First-principles data

Compound & Symmetry & Case & Method & Result \\
\hline
Cs2PbF2I4 & I4/mmm & - & DFT-LDA & conduction-band effective mass 0.45 m_e \\
ScRh$_2$PtB & P4/mmm & - & PET-OMat-S (machine-learned potential) & volume 14.3 A^3/atom \\
Cu$_3$Se$_2$ & R32 & (0001) in-plane biaxial strain of +2.4% & HSE12s & DOS near E$_F$ (about ±0.2 eV) 0.505 states/eV per atom \\
Eu$_2$ReTc$_3$ & P6$_3$/mmc & - & PBE+U & net spin moment 2.31 μB per atom \\